Simulation summary

BSE on r2SCAN run on rhombohedral Y3ZrO6 (R-3) finished: oxygen K-edge XANES linear dichroic signal = 0.57 Mb, E_CBM − E_peak for the first O K-edge XANES peak (BSE) = 0.5 eV
Eliashberg theory (on r2SCAN's linear response, with PBEsol's spin-orbit correction) run on rhombohedral Hf4BN3 (R-3m), spin-orbit: if heavy finished: intrinsic coherence length ξ0 (r²SCAN, SOC-corrected where applicable) = 79 nm, spread of the SC gap Δ(k) over the FS (r2SCAN, incl. any SOC correction) = 76 %, λ⟨ω²⟩ (r2SCAN, with any SOC correction) = 973 meV²
r2SCANh run on tetragonal MgZn3Se4 (I-42m) finished: net magnetization = 0.00 μ_B/atom
derived from AMSET without the carriers' screening of phonons (r2SCAN's bands fitted to HSE06's, with spin-orbit coupling), and from the phonons' Boltzmann equation (r2SCAN+U) run on Li2WO4 (Fd-3m), temperature: 300 finished: peak n-type ZT at 600 K with the lattice thermal conductivity scaled from 300 K = 0.1024